{"formula": "monoclinic ZrO2", "sg": "P21/c", "case": "Nb on Zr's site next to interstitial F, charge -2, spin 1, about C1 symmetry, nucleus: Zr with 7 O at 2.08 to 2.25 Å, 3.51 Å from the atom with the most spin", "xc": "HSE", "remark": "hardly checked against measurements for such a metal; the isotropic part is numerically unsure by about 3 MHz; the isotropic part lacks core polarization", "isotropic hyperfine parameter a for zirconium-91 [MHz]": -3.49}